{"compound": "TiPtSi", "space_group": "F-43m", "method": "RPBE", "volume per atom [Å^3/atom]": 17.4}
{"compound": "CdZnS2", "space_group": "P3m1", "system": "-2.4% biaxial strain in the (10-10) plane", "method": "r²SCAN", "c-axis lattice parameter [angstrom]": 25.68, "theoretical density [g/cm3]": 4.590, "mean nearest-neighbour distance [angstrom]": 2.380, "shortest Cd–neighbor distance in the first coordination shell [angstrom]": 2.478, "maximum distance from Cd to its first-shell neighbors [angstrom]": 2.507, "perpendicular strain ε_⊥ along the (10-10) normal [%]": 2.542}